Calculations on the reaction [C4H11O3Si]* + Ru(tmm)(CO)3 → [C4H11O3Si]Ru(tmm)(CO)2* + CO (Ru(tmm)(CO)3 = tricarbonyl(trimethylenemethane)ruthenium) at a full inhibitor layer of butyltrihydroxysilane (bound by Si(nBu)(OH)3 → SiC4H11O3* + H*; 2.8 per nm²) on methylated a-SiO2 representing SiOCH, with surface densities of 2.8 nm⁻² for Si-CH3 and 1.4 nm⁻² for OH (at a gas pressure of 10 Pa, in a 1.45 nm² simulation cell) with transition-state theory on optB88-vdW//r²SCAN+rVV10 (remark: not checked against measurements; an unconfirmed saddle; one patch of a glass that a learned potential made; the slab may have a lower form; with estimated vibrations) yield a Arrhenius activation energy of the reaction from the adsorbed state (250 °C) of 1.81 eV, a log10 of the rate constant of the reaction from the adsorbed state in s⁻¹ (250 °C) of -4.4, a log10 of the reverse rate constant in s⁻¹ (250 °C) of 8.3 and a log10 of the reaction probability per collision (250 °C) of -15.1. With transition-state theory on optB88-vdW//r²SCAN+rVV10, we obtain for the reaction N-H* + HfCl4 → N-HfCl3* + HCl at a full inhibitor layer of benzoic acid (bound by PhCOOH + NH2* → C7H5O2* + NH3; 4.3 per nm²), less one molecule per cell, on a-Si3N4 surface bearing 4.3 NH2 groups and 4.3 NH groups per nm² (at a gas pressure of 10 Pa, in a 1.16 nm² simulation cell) (remark: not checked against measurements; its edge-sharing tetrahedra may be unusually reactive; one patch of a glass that a learned potential made; the slab has a lower form; with estimated vibrations) a Arrhenius activation energy of the reaction from the adsorbed state (250 °C) of 1.62 eV, a log10 of the rate constant of the reaction from the adsorbed state in s⁻¹ (250 °C) of -4.9, a log10 of the reverse rate constant in s⁻¹ (250 °C) of 11.0 and a log10 of the reaction probability per collision (250 °C) of -15.1. With transition-state theory on optB88-vdW//r²SCAN+rVV10, we obtain for the reaction HfCp(NMe2)3 → C11H22HfN3* + H* (by C-H scission; HfCp(NMe2)3 = (cyclopentadienyl)tris(dimethylamido)hafnium) at a full inhibitor layer of 2,2,6,6-tetramethyl-3,5-heptanedione (enol) (bound by Hthd → C11H19O2* + ½ H2; 1.3 per nm²), less one molecule per cell, on bare Cu(111) (1.48 nm² cell, gas at 10 Pa) (remark: not checked against measurements; the inhibitors move aside, over an unknown barrier; with estimated vibrations) a Arrhenius activation energy of the reaction from the adsorbed state (250 °C) of 0.60 eV, a log10 of the rate constant of the reaction from the adsorbed state in s⁻¹ (250 °C) of 6.9 and a log10 of the reaction probability per collision (250 °C) of 0.0. Calculations on the reaction [C6H5N]H* + Mo(NMe2)4 → [C6H5N]Mo(NMe2)3* + HNMe2 (Mo(NMe2)4 = tetrakis(dimethylamido)molybdenum) at a full inhibitor layer of aniline (bound by aniline → C6H6N* + ½ H2; 2.6 per nm²), less one molecule per cell, on pristine Mo(110) (at a gas pressure of 10 Pa, in a 1.54 nm² simulation cell) with transition-state theory on rev-vdW-DF2//r²SCAN+rVV10 (remark: not checked against measurements; an unconfirmed saddle; its electronic state is in doubt; with estimated vibrations) yield a Arrhenius activation energy of the reaction from the adsorbed state (250 °C) of 0.17 eV and a log10 of the rate constant of the reaction from the adsorbed state in s⁻¹ (250 °C) of 7.8. Calculations on the reaction Ru(dmpd)2 → C14H21Ru* + H* (by C-H scission; Ru(dmpd)2 = bis(2,4-dimethylpentadienyl)ruthenium) at a full inhibitor layer of bis(dimethylamino)dimethylsilane (bound by SiMe2(NMe2)2 → SiC6H17N2* + ½ H2; 1.9 per nm²) on bare Ru(0001) (1.57 nm² cell, gas at 10 Pa) with transition-state theory on rev-vdW-DF2//r²SCAN+rVV10 (remark: not checked against measurements; the inhibitors move aside, over an unknown barrier; with estimated vibrations) yield a Arrhenius activation energy of the reaction from the adsorbed state (250 °C) of 1.86 eV, a log10 of the rate constant of the reaction from the adsorbed state in s⁻¹ (250 °C) of -5.6 and a log10 of the reaction probability per collision (250 °C) of -19.3. Calculations on the reaction O-H* + AlMe3 → O-AlMe2* + CH4 (AlMe3 = trimethylaluminium) at a full inhibitor layer of acetic acid (bound by AcOH + OH* → C2H3O2* + H2O; 5.4 per nm²) on a-Al2O3 with a surface OH coverage of 7.2 per nm² (at a gas pressure of 10 Pa, in a 1.11 nm² simulation cell) with transition-state theory on ωB97M-V//r²SCAN+rVV10 (remark: not checked against measurements; from a constrained structure, not a true saddle; one patch of a glass that a learned potential made; the reference layer relaxed to a lower form; the slab has a lower form; with estimated vibrations) yield a Arrhenius activation energy of the reaction from the adsorbed state (250 °C) of 1.24 eV, a log10 of the rate constant of the reaction from the adsorbed state in s⁻¹ (250 °C) of 1.1, a log10 of the reverse rate constant in s⁻¹ (250 °C) of 7.0 and a log10 of the reaction probability per collision (250 °C) of -5.1. With transition-state theory on r²SCAN+rVV10, we obtain for the reaction Mo(CO)6 → Mo(CO)5* + CO* at a full inhibitor layer of 1-hexyne (bound by BuCCH → C6H9* + ½ H2; 5.4 per nm²), less one molecule per cell, on pristine W(110) (at a gas pressure of 10 Pa, in a 1.48 nm² simulation cell) (remark: not checked against measurements; a structure isn't fully relaxed; an upper limit; from a constrained structure, not a true saddle; its electronic state is in doubt; other bonds change too; the top may be a constrained point on the way into the layer; the true top may be higher; with estimated vibrations) a Arrhenius activation energy of the reaction from the adsorbed state (250 °C) of 1.77 eV, a log10 of the prefactor of the reaction from the adsorbed state in s⁻¹ (250 °C) of 10.0 and a log10 of the rate constant of the reaction from the adsorbed state in s⁻¹ (250 °C) of -7.1. Calculations on the reaction MoCl5 → MoCl4* + Cl* at a full inhibitor layer of pivalic acid (bound by tBuCOOH → C5H9O2* + ½ H2; 3.9 per nm²) on clean TiN(100) (at a gas pressure of 10 Pa, in a 1.78 nm² simulation cell) with transition-state theory on optB88-vdW//r²SCAN+rVV10 (remark: not checked against measurements; an unconfirmed saddle; each molecule is taken to wait as the bound ion; the adsorbed precursor is ionized, so this holds only at about one per cell; the reference layer relaxed to a lower form; with estimated vibrations) yield a Arrhenius activation energy of the reaction from the adsorbed state (400 °C) of 1.72 eV, a log10 of the rate constant of the reaction from the adsorbed state in s⁻¹ (400 °C) of -2.1 and a log10 of the forward rate per site in s⁻¹, ignoring the reverse reaction (400 °C) of -5.0. Calculations on the reaction [C4H10O3P]H* + HfCl4 → [C4H10O3P]HfCl3* + HCl at a full inhibitor layer of butylphosphonic acid (bound by BuPO3H2 + OH* → PC4H10O3* + H2O; 3.3 per nm²) on a-HfO2 with a surface OH coverage of 6.7 per nm² (at a gas pressure of 10 Pa, in a 1.19 nm² simulation cell) with transition-state theory on HSE06-D3(BJ)//r²SCAN+rVV10 (remark: not checked against measurements; an unconfirmed saddle; one patch of a glass that a learned potential made; with estimated vibrations) yield a Arrhenius activation energy of the reaction from the adsorbed state (250 °C) of 0.53 eV, a log10 of the rate constant of the reaction from the adsorbed state in s⁻¹ (250 °C) of 8.0, a log10 of the reverse rate constant in s⁻¹ (250 °C) of 11.3 and a log10 of the reaction probability per collision (250 °C) of 0.0. With transition-state theory on optB88-vdW//r²SCAN+rVV10, we obtain for the reaction Ru(tmm)(CO)3 → Ru(tmm)(CO)2* + CO (Ru(tmm)(CO)3 = tricarbonyl(trimethylenemethane)ruthenium) at a full inhibitor layer of (dimethylamino)trimethylsilane (bound by SiMe3(NMe2) + H* → SiC3H9* + C2H7N; 3.0 per nm²), less one molecule per cell, on hydroxylated (-111) surface of monoclinic ZrO2, with 4.5 bridging OH groups per nm² (at a gas pressure of 10 Pa, in a 1.33 nm² simulation cell) (remark: not checked against measurements; an unconfirmed saddle; with estimated vibrations) a Arrhenius activation energy of the reaction from the adsorbed state (250 °C) of 1.92 eV, a log10 of the rate constant of the reaction from the adsorbed state in s⁻¹ (250 °C) of -5.7, a log10 of the reverse rate constant in s⁻¹ (250 °C) of 11.1 and a log10 of the reaction probability per collision (250 °C) of -13.9. Calculations on the reaction Si-H* + Si(nPr)(OMe)3 → Si-OMe* + SiH(nPr)(OMe)2 (Si(nPr)(OMe)3 = trimethoxy(propyl)silane) on Si(100)-(2×1), with one H on each dimer atom (1.18 nm² cell, gas at 10 Pa) with transition-state theory on ωB97M-V//r²SCAN+rVV10 (remark: r2SCAN+rVV10 missed its lab check on sticking probabilities) yield a Arrhenius activation energy of the reaction from the adsorbed state (250 °C) of 1.36 eV, a log10 of the rate constant of the reaction from the adsorbed state in s⁻¹ (250 °C) of -3.5, a log10 of the reverse rate constant in s⁻¹ (250 °C) of 0.8 and a log10 of the reaction probability per collision (250 °C) of -16.6. Calculations on the reaction O-H* + Hf(NMe2)4 → O-Hf(NMe2)3* + HNMe2 (Hf(NMe2)4 = tetrakis(dimethylamido)hafnium) at a full inhibitor layer of acetylacetone (enol) (bound by Hacac + OH* → C5H7O2* + H2O; 2.8 per nm²) on Cu2O(100) with 5.6 bridging OH per 100 Å² (model for the native oxide on copper) (at a gas pressure of 10 Pa, in a 1.43 nm² simulation cell) with transition-state theory on HSE06-D3(BJ)//r²SCAN+rVV10 (remark: not checked against measurements; with estimated vibrations) yield a Arrhenius activation energy of the reaction from the adsorbed state (250 °C) of 2.50 eV, a log10 of the rate constant of the reaction from the adsorbed state in s⁻¹ (250 °C) of -14.2, a log10 of the reverse rate constant in s⁻¹ (250 °C) of 6.3 and a log10 of the reaction probability per collision (250 °C) of -28.1.